When the Mn1 O3 Se1(100) surface [Pnma, #62] (film thickness 6.0 Å) is calculated with r²SCAN (remark: not the ground state), the surface energy is 0.5 J/m². When the Ga2 P1 Sb1(100) surface [Pmn2<sub>1</sub>, #31] (film thickness 4.1 Å) is calculated with PBE+D3(BJ) (remark: doubtful: it includes the strain energy of another functional's geometry), the surface energy is 0.6 J/m². We ran GGA-PBE on the Cu1 Hf2 Pt1(110) surface [P4/mmm, #123] (film thickness 9.4 Å) and found that its surface energy is 1.6 J/m². We ran LDA on the Pt2 Si1 Sn1(100) surface [Pmn2<sub>1</sub>, #31] (film thickness 7.2 Å) (remark: doubtful: it includes the strain energy of another functional's geometry) and found that its surface energy is 1.5 J/m².